Calculated properties

r²SCAN predicts that IrLi4O4 [I4/m] (remark: without LO-TO splitting) has a highest Γ-point phonon frequency of 727 1/cm.